Simulation summary

| Compound | Space group | Theory | Energy of formation [eV per atom] |
|---|---|---|---|
| monoclinic B4P2Br4 | No. 14 | r2SCAN+rVV10 | -0.3 |
| orthorhombic LaRhSb | No. 62 | DFT-r2SCAN | -1.1 |
| triclinic C10H8Cl4N2Zn | No. 2 | r2SCAN+rVV10 | -0.2 |
| monoclinic Pt4Cu3Ga2 | No. 12 | DFT-r2SCAN | -0.4 |